## an interstitial O2 molecule in amorphous In-Ga-Zn oxide (In:Ga:Zn = 2:1:3), at a site beside a void where it rests at charge 0 as a triplet O2 molecule, with O bonded to no metal, and O bonded to Zn at 2.39 Å, Fermi level at the conduction band minimum, against O2 gas
r²SCAN results
remark: a learned potential made the glass; not checked against measurements, and a related check on crystals missed; without dispersion; one site in one model; includes a lasting rearrangement of the glass
charged-state formation energy (q = 0): 0.92 eV
charged-state formation energy (q = -1): 0.49 eV

## amorphous In-Ga-Zn oxide (In:Ga:Zn = 4:2:3), 15 O atoms (those within 4 Å of the defect) at an O vacancy with one H 2.2 Å away (charge -1; as H on metal; the missing O was bonded to 1 In, 1 Ga and 2 Zn; the metals nearest to the vacant site are Zn at 1.4 Å, Ga at 1.5 Å, Zn at 2.0 Å, In at 2.4 Å and Zn at 3.4 Å)
r²SCAN results
remark: not checked against measurements; a learned potential made the glass; it may ionize in a larger cell; metals trap two of the electrons, and in HSE06 such forms are almost never as stable as charge +1; without the cell's charged background, about 0.2 eV higher per unit of positive charge
mean initial-state O 1s core-level shift (CLS) in binding energy vs. the same atoms without the defect: -0.09 eV

## bismuth- and potassium-codoped perovskite SrZrO$_{3}$, 1 Bi and 1 K for Sr per 8 formula units, lowest-energy configuration found, zero stress, space group P1, pseudocubic axes with a ≤ b ≤ c
r2SCAN+rVV10 results
remark: not checked against measurements; functionals give different space groups
a: 4.095 Å
unit-cell dimension b: 4.106 Å
c lattice parameter: 4.109 Å
cell volume per formula unit: 69.08 Å^3
avg. ∠M–X–M (X = anion linking MX₆ octahedra): 155.8 degrees
largest departure of a unit-cell angle from 90°: 0.6 degrees

## gaseous SbH2(OtBu), name: (tert-butoxo)dihydridoantimony
binary-encounter-Bethe (BEB) theory on Hartree-Fock orbitals with an ωB97M-V threshold results
remark: not checked against measurements
electron impact energy at maximum σ$_{ion}$: 73 eV

## gaseous Te(NH2)(NEt2), name: amido(diethylamido)tellurium
binary-encounter-Bethe (BEB) theory on Hartree-Fock orbitals with an ωB97M-V threshold results
remark: not checked against measurements
total electron impact ionisation cross-section at 8 eV: 0.0266 Å²
total electron impact ionisation cross-section at 10 eV: 0.781 Å²
total electron impact ionisation cross-section at 12 eV: 1.76 Å²
total electron impact ionisation cross-section at 15 eV: 3.76 Å²
total electron impact ionisation cross-section at 20 eV: 8.01 Å²
total electron impact ionisation cross-section at 30 eV: 14.2 Å²

## surface reaction CpH(ads) → Cp(ads) + H(ads) on RuAl(110) with Al/Ru termination
optB88-vdW//rev-vdW-DF2 results
remark: not checked against measurements
energy change of the surface reaction, each species adsorbed on its own: -0.25 eV

## stepped Si(001)-(2×1) with nonrebonded SB steps, H-terminated except at the reaction site, reaction BH2* + H* → BH* + H2(g) (elimination from an adsorbed fragment; the group's H leaves with the other site's H) at two neighbouring atoms of a step's edge (Si-BH2 and Si-H), surface supercell of 4.73 nm²
RPBE//r2SCAN+rVV10 results
remark: not checked against measurements; other bonds change too; the path's product lies well above the lowest
reaction energy ΔE$_{r}$ to the isolated products: 2.21 eV
ΔE$_{rxn}$ (adsorbed products, before desorption): 2.25 eV
ΔE$_{des}$ of the gaseous product: -0.04 eV

## unfunctionalized (0001) face of hexagonal La$_{2}$O$_{3}$, N atom (bonded to 2 C and Hf) of intact adsorbed Hf(NMe2)4, adsorption density 0.83 nm⁻²
r2SCAN ΔSCF on r2SCAN+rVV10 geometries results
remark: its lab check passed, but had no case like this; a little less sure, as it converged slowly
N 1s BE (vs. E$_{vac}$ of the adsorbate-free surface, one-point calibration to experiment): 401.77 eV

## NiAl (Pm$\bar{3}$m), H adatom on the (110) surface, unreconstructed (5 4 $\bar{1}$), [1$\bar{1}$1]-oriented steps, w = 10.5 Å, step-site H at 1 per 9.9 Å of step, coordination 1 Ni(edge) + 1 Al(edge)
RPBE on rescaled PBEsol geometries results
remark: not checked against measurements
E − E(most stable terrace site): -0.13 eV

## Ga$_{2}$O$_{3}$ in the amorphous phase, Ga atom (bonded to 5 O; 2.38 Å from the defect) at interstitial H (charge -1; as a hydroxyl; nearest metals Ga at 2.4 Å, Ga at 2.4 Å, Ga at 2.5 Å, Ga at 3.0 Å and Ga at 3.2 Å)
LAK on r2SCAN geometries results
remark: such values missed their lab check; a learned potential made the glass; metals trap two of the electrons
⁷¹Ga C_Q: -8.5 MHz

## amorphous In-Ga oxide (In:Ga = 1:5), O atom (bonded to 3 Ga; 3.93 Å from the defect) at interstitial H (charge -1; as a hydroxyl; nearest metals Ga at 2.6 Å, In at 2.7 Å, Ga at 2.8 Å, Ga at 2.9 Å and Ga at 3.2 Å)
r²SCAN results
remark: not checked against measurements; a learned potential made the glass; metals trap two of the electrons, and in HSE06 such forms are almost never as stable as charge +1; includes a lasting rearrangement of the glass; without the cell's charged background, about 0.2 eV higher per unit of positive charge; with the core hole its sign may differ
ΔE$_{B}$(O 1s, initial state) with respect to the pristine-film O average: 0.11 eV
initial-state ΔBE(O 1s) vs. the same atom without the defect: -0.17 eV

## IrAl3 (P63/mmc), Na3As-type structure, in tension along [0001], other stresses relaxed
r²SCAN results
length of the most stretched Ir–Al bond at 12.5% tensile strain: 2.924 Å
length of the most stretched Ir–Al bond at 15% tensile strain: 3.016 Å
length of the most stretched Ir–Al bond at 17.5% tensile strain: 3.113 Å

## WF$_{6}$* + Zn* -> WF$_{5}$* + ZnF* on W (110)
rev-vdW-DF2 results
remark: this method puts whole depositions too far uphill; an adsorbed state has a lower form, perhaps behind a barrier
energy change of the surface reaction, each species adsorbed on its own: -1.72 eV

## c-In$_{2}$O$_{3}$, $\mathrm{H_{i}}$–$\mathrm{O_{i}}$, total spin moment of 1 μB in the 0 charge state and 0 μB in the -1 charge state
HSE06 results
remark: one charge is never the lowest (negative U)
acceptor ionization energy (0/−): 1.59 eV
E$_{CBM}$ - E(0/−): 1.02 eV

## an O vacancy near the interface of amorphous La2O3 on amorphous HfO2, 3.5 Å into the amorphous La2O3 from interface 1, at a site bonded to 4 La
HISS results
remark: one site in one model; a metastable level in HSE06; the glass itself may hold the carrier; the defect moves or rebonds away from this site; includes a wider rearrangement of the stack; not converged with the cell's size; a lower structure may be missing; the same calculation in HSE06 missed its lab check
(+2/+1) charge transition level above the a-La$_{2}$O$_{3}$ VBM: 4.89 eV

## ZrSi2 (Cmcm), free-standing 4.71 nm thick (010) film, 31 atomic layers, both faces Si-terminated and cut 2.14 Å above the next Zr layer, 300 K, current along [001]
r²SCAN results
remark: not checked against measurements
ballistic conductance normalised to width: 22.5 G₀/nm
ballistic conductance normalised to cross-sectional area: 0.371 ×10¹⁵ S/m²
ballistic conductance per area normalized to the bulk value: 0.991
fraction of bulk conductivity at the same constant scattering time: 0.907